Calculated properties

[LDA] AgPt5 (C2/m) (remark: doubtful: it includes the strain energy of another functional's geometry): formation energy = 0.02 eV/atom
[r2SCAN+rVV10] Sb2Se2S (C2/m): volume = 26.2 Å³/atom
[MS-B86bl] Cs2ZnCl5 (P4/mmm): volume = 37.6 Å³/atom
[PET-MAD-S 1.6 (machine-learned potential)] SrAg2Se2 (P-3m1) (remark: without LO-TO splitting): highest zone-center phonon frequency = 161 cm-1
[GLLB-SC] WSnS2Te2 (C2): computed band gap = 1.87 eV
[RPA@r2SCAN] InSn (P6_3/mmc): formation energy = 0.14 eV/atom
[PBEsol] beta-copper(I) tetraiodomercurate(II), +1.5% uniaxial strain along [001]: energy relative to the unstrained cell = 0.352 meV/atom, uniaxial stress, positive in tension = 0.238 GPa
[r2SCAN+SOC] BaRuAs (P4/nmm): computed band gap = 0.00 eV
[PBEsol] Mg4ZnS3Se2 (R3m), +1% biaxial strain in the (0001) plane, other dimensions held (remark: without LO-TO splitting): highest zone-center phonon frequency = 384 cm-1
[r2SCAN0] AgCuAl2O4 (P-6m2), +1% biaxial strain in the (0001) plane: computed band gap = 3.36 eV
[PBEsol] Ga3AlN3As (P3m1): formation energy = -0.42 eV/atom
[OFR2] In3GaAlP5 (R3m) (remark: doubtful: it includes the strain energy of another functional's geometry): formation energy = -0.38 eV/atom
[PET-MAD-S 1.6 (machine-learned potential)] CuGa3P2Te2 (P-4m2), on the lattice of CuIn3P2Te2: lowest optical phonon at the zone centre (negative if imaginary) = 59.45 cm⁻¹
[Stillinger-Weber (force field)] Cd4HgTe5 (I-4) (remark: without LO-TO splitting): highest zone-center phonon frequency = 200 cm-1
[DD-r2SCANH] GaAl2PAs2 (I-4m2), +2% uniaxial strain along [001]: computed band gap = 2.10 eV
[MACE-MPA-0 (machine-learned potential)] Cd2Si2PSb3 (C2) (remark: without LO-TO splitting): highest zone-center phonon frequency = 351 cm-1
[r2SCAN] Rb2TiF4Cl2 (C2/m) (remark: doubtful: two programs disagree under PBEsol): lattice constant a = 12.10 Å
[HLE17] Al5N2P2As (R3m), -3% uniaxial strain along [1-100], other dimensions held: density of states within about 0.2 eV of the Fermi level = 0.024 states/eV per atom
[Stillinger-Weber (force field)] Zn2HgSe2Te (Cm), +1.5% shear strain between [100] and [010]: energy relative to the unstrained cell = 0.474 meV/atom, shear stress = 0.351 GPa
[HSE06] Sn2GeSi (Pmm2): lowest optical phonon at the zone centre (negative if imaginary) = 59.84 cm⁻¹
[r2SCAN] Ba2SeTe (R-3m) (remark: without LO-TO splitting): highest zone-center phonon frequency = 120 cm-1
[PBEsol] D022 niobium trialuminide, -1.6% biaxial strain in the (110) plane: lowest optical phonon at the zone centre (negative if imaginary) = 182.6 cm⁻¹
[HSE06] Fe2GaB2 (Cmmm): net magnetic moment = 0.68 μB/atom
[GLLB-SC] YTeF (P6_3mc): mean electron effective mass = 0.90 m_e
[SOGGA] FeNi3Al4 (P4/mmm): computed band gap = 0.00 eV
[PBEsol+D3(BJ)] gallium(II) sulfide (R-3m), +2.25% shear strain between [11-20] and [0001]: energy relative to the unstrained cell = 0.512 meV/atom, shear stress = 0.350 GPa
[r2SCAN+D3(BJ)-ATM] Sr3LaY3O9 (R3), on the lattice of Ba3LaY3O9: mean electronic relative permittivity = 3.668, long-wavelength refractive index (mean over directions) = 1.915, birefringence (extraordinary less ordinary index) = 0.015
[r2SCAN] HfZr2As4 (I-42d): density of states within about 0.4 eV of the Fermi level = 0.194 states/eV per atom, highest zone-centre vibration of the computed cell = 218.5 cm⁻¹, energy of mixing from Hf3As4 and Zr3As4 in the I-43d structure = -0.554 meV/atom
[PBEsol] Y5SbAs4 (Immm) (remark: without LO-TO splitting): highest zone-center phonon frequency = 226 cm-1
[PBEsol] B20-type manganese monogermanide, at 5 GPa (remark: without LO-TO splitting): highest zone-center phonon frequency = 343 cm-1
[LC-ωPBE] cubic spinel zinc gallate: computed band gap = 9.88 eV
[PBEsol] CaMgZn2In (I-4m2), on the lattice of CaMgZn2Al (remark: without LO-TO splitting): highest zone-center phonon frequency = 264 cm-1